DFT results

* CaMgSe2 [Amm2]: HSE06 average bond length from Ca to its 4 closest atoms 2.867 angstrom